DFT results

amorphous InGaZnO4 of low density (4.75 g/cm³), O atom (bonded to 1 Ga and 2 Zn at 1.77 to 1.90 Å), defect-free, quenched sample 3
functional: r²SCAN with semicore states
remark: such values missed their lab check; a learned potential made the glass
¹⁷O NMR quadrupolar coupling parameter C_Q: 4.75 MHz